compound & symmetry & theory & directional harmonic mean hole mass ⟨1/m$_h$*⟩⁻¹ [m_e] \\
\hline
orthorhombic ordered Al$_2$Zr$_{0.5}$Hf$_{0.5}$O$_5$ & #38 & DFT (r2SCAN) & 1.138 \\